Calculated properties

Within r2SCAN+U, CuPtO₃ [P-1] is found to have a net magnetic moment μ of 0.00 μB/atom.

Within HSE, NaLi6Pb8Cl24 [C2] is found to have a net magnetic moment μ of 0.00 μB/atom.

Within r²SCAN, BaZr₅P₆ [P-3m1] is found to have a net magnetic moment μ of 0.00 μB/atom.

Within r²SCAN, HoNbO4 [C2/c] (remark: 4f moments left out) is found to have a net magnetic moment μ of 0.00 μB/atom.

Mn₂Fe [I4/mmm] was studied in r²SCAN, where its net magnetic moment μ equals 0.00 μB/atom.

Rb₂FeSi₃O₉ [P-1] was studied in r2SCAN+U (remark: the magnetic order is undecided), where its net magnetic moment μ equals 0.27 μB/atom.

Co₅Al [P4/mmm] was studied in r²SCAN, where its net magnetic moment μ equals 1.39 μB/atom.

Within r²SCAN, YCu₃Au₂ [R3m] is found to have a net magnetic moment μ of 0.00 μB/atom.

NbCu₂Hg₆ [Immm] was studied in r²SCAN, where its net magnetic moment μ equals 0.00 μB/atom.

Within HSE06+D3, Cs₃KW₂S₈ [Pbcn] is found to have a net magnetic moment μ of 0.00 μB/atom.

Within r²SCAN, Zr₂GeO₆ [C2/c] is found to have a net magnetic moment μ of 0.00 μB/atom.

Within r²SCAN, Zr4SiC3 [P63/mmc] is found to have a net magnetic moment μ of 0.00 μB/atom.

aluminum monosulfide [P6₃/mmc] was studied in r2SCAN+D4, where its net magnetic moment μ equals 0.00 μB/atom.

Al₃(CN₂)₃N [R3] was studied in r²SCAN, where its net magnetic moment μ equals 0.00 μB/atom.

Ca₃Al₂Hf₂SiO₁₂ [I4₁/acd] was studied in HSE, where its net magnetic moment μ equals 0.00 μB/atom.

cupric oxide [P2₁/c] was studied in r2SCAN+U+rVV10, where its net magnetic moment μ equals 0.00 μB/atom.

Within HSE, BaSrBe₄N₄ [P4/nbm] is found to have a net magnetic moment μ of 0.00 μB/atom.

Mn₂CoAs₃ [P-3m1] was studied in r²SCAN, where its net magnetic moment μ equals 1.33 μB/atom.

Cd₉Te₇Se₂ [F222] was studied in r2SCAN+rVV10, where its net magnetic moment μ equals 0.00 μB/atom.

KTlTa₂Te₂O₁₂ [Imm2] was studied in HSE, where its net magnetic moment μ equals 0.00 μB/atom.

Within r²SCAN, Y2RuAl [Fm-3m] is found to have a net magnetic moment μ of 0.00 μB/atom.

Within r2SCAN+rVV10, KScTeS [R3m] is found to have a net magnetic moment μ of 0.00 μB/atom.

Within HSEsol, lithium oxide [Fm-3m] is found to have a net magnetic moment μ of 0.00 μB/atom.

Zn₃BeO₄ [Pmn2₁] was studied in r2SCAN+rVV10, where its net magnetic moment μ equals 0.00 μB/atom.

SrHPO4 [P1] was studied in HSE, where its net magnetic moment μ equals 0.00 μB/atom.

Within r²SCAN, Mn₃₁OsN₃₂ [Pm-3m] is found to have a net magnetic moment μ of 0.03 μB/atom.

Within r2SCAN+rVV10, K₂Li₆ThTe₆ [R-3] is found to have a net magnetic moment μ of 0.00 μB/atom.

TlCu₃Te₃ [Cmcm] was studied in r²SCAN, where its net magnetic moment μ equals 0.00 μB/atom.

Within r²SCAN, Y₂OsPtAl₂ [Pmc2₁] is found to have a net magnetic moment μ of 0.00 μB/atom.

Within r2SCAN+D4, Ge16HF31 [P1] is found to have a net magnetic moment μ of 0.00 μB/atom.

Within r²SCAN, GeSiO₄ [Cmmm] is found to have a net magnetic moment μ of 0.00 μB/atom.

Ag₃TaO₄ [I-43m] was studied in r²SCAN, where its net magnetic moment μ equals 0.00 μB/atom.